InGaSTe [Pm] by PBE (remark: without LO-TO splitting) → highest zone-center phonon frequency 326 cm⁻¹